Simulation summary

SiMe2Cl2 adsorbed on bare C54-TiSi2(001), coverage 0.64 × 10¹⁴ cm⁻², molecular state
functional: optB88-vdW
remark: not checked against measurements; the thin slab distorts; the surface is metastable, as it has a lower form; at best metastable, as a reacted form is lower in r2SCAN+rVV10
ΔE_ads (negative means binding): -0.95 eV

atomic Zn adsorbed on Mo(110) precovered with 14.3 Zn per nm², 1.12 nm² cell
functional: RPBE//rev-vdW-DF2
remark: the same calculation in rev-vdW-DF2 missed its lab check on clean surfaces
binding energy to the surface (negative if bound): -0.29 eV
shift in adsorption energy vs. the clean surface (positive if weaker): 0.82 eV

MeSH adsorbed on bare Si(100), with buckled dimers (p(2×2)), coverage 0.85 × 10¹⁴ cm⁻², molecular state
functional: HSE06-D3//r²SCAN+rVV10
remark: the same calculation in r2SCAN+rVV10 missed its lab check; at best metastable, as a reacted form is lower in r2SCAN+rVV10
ΔE_ads (negative means binding): -1.43 eV

fluorinated m-HfO2(-111) (18.3 F/nm²) with adsorbed F2, coverage 0.76 × 10¹⁴ cm⁻², molecular state
functional: HSE06-D3//r²SCAN+rVV10
remark: not checked against measurements; the surface is metastable, as it has a lower form; at best metastable, as a reacted form is lower in r2SCAN+rVV10
ΔE_ads (negative means binding): -0.09 eV

SiI2 adsorbed on Si-terminated ZrSi2(021) (axes c < a < b)
functional: RPBE//rev-vdW-DF2
remark: the same calculation in rev-vdW-DF2 missed its lab check
binding energy to the surface (negative if bound): -1.59 eV
formation energy referenced to gas-phase HI, SiH4 and H2: -1.62 eV

SiI3N(C(CH3)(NCH3))(CH3) adsorbed on the Ni termination of δ-Ni2Si(100) (unit cell with b < a < c)
functional: RPBE//rev-vdW-DF2
remark: the same calculation in rev-vdW-DF2 missed its lab check; a lower, chelated state may have been missed; some starts fell apart, so it may be short-lived
binding energy to the surface (negative if bound): -0.16 eV
formation energy relative to CH4(g), NH3(g), SiH4(g), HI(g) and H2(g): 3.14 eV

ReO3Me adsorbed on bare Cu(111), coverage 1.14 × 10¹⁴ cm⁻², molecular state
functional: r²SCAN+rVV10
remark: this method missed its lab check
ΔE_ads (negative means binding): -1.00 eV

ZnEt2 adsorbed on GaN(0001), with NH2 on three in four of the top Ga atoms and NH3 on the rest, coverage 0.95 per nm², intact
functional: r²SCAN+rVV10
remark: not checked against measurements; the slab has an unscreened polarization field
ΔE_ads (negative means binding): -0.58 eV